- amorphous Sb28Ge8Te64: r²SCAN with HSE06's shift (remark: a learned potential made the glass) refractive index at a wavelength of 1550 nm 4.969
- a-Ge31Sb30Se34S5: r²SCAN with HSE06's shift (remark: a learned potential made the glass) refractive index at a wavelength of 1550 nm 4.193
- a-Sb31Te37Se32: r²SCAN with HSE06's shift (remark: a learned potential made the glass) refractive index at a wavelength of 1550 nm 4.584
- amorphous Ge44Si26Se30: r²SCAN with HSE06's shift (remark: a learned potential made the glass) refractive index at a wavelength of 1550 nm 3.984